{"compound": "In(101) bonded to LaPO4(001)", "method": "r²SCAN+rVV10", "interface spacing [Å]": 2.27}